| Compound | Space group | Case | Method | Remark | Result |
|---|---|---|---|---|---|
| Co4NiPtAl6 | C2/m | - | HSE06 | - | electronic density of states near the Fermi level (within about 0.4 eV) 0.274 states/eV per atom; spin polarization around the Fermi energy -3.56 %; largest local magnetic moment (spin contribution) 1.188 μB |
| Cu2CdSiSe4 | Pmn2_1 | selenium-site carbon (C(Se)) (site 2 of 3), 1 out of 16 | GAM | doubtful | net spin magnetisation per cell 0.029 μB |
| NaPd3Si2 | Imm2 | neutral Si vacancy (site 1 of 2), 36-atom cell | r²SCAN+SOC | - | electronic density of states near the Fermi level (within about 0.4 eV) 0.267 states/eV per atom |
| Ni6AgBi | P4/mmm | - | SOGGA | - | formation energy 0.16 eV atom⁻¹ |
| Ba2ScBiO6 | R-3 | - | SOGGA | - | volume 14.5 Å3/atom |
| SrIr2In2 (1 0 0) | I4/mmm | 9.0 Å thick layer | r²SCAN+SOC | - | vacuum work function 4.00 eV |
| ScPt2Zn2Ga2 | R-3m | neutral gallium-on-platinum antisite (Ga(Pt)), 28-atom cell, chemical potentials of the pure elements | HSE06 | doubtful: it includes the strain energy of another functional's geometry | defect formation enthalpy ΔH_f 1.50 eV |
| Pt4Ni3Ga | I4/mmm | (100) surface, 7.7 Å film | HSE12s | doubtful: the cells may be in different spin or electronic states, so their differences needn't come from the stated change | vacuum work function 4.70 eV |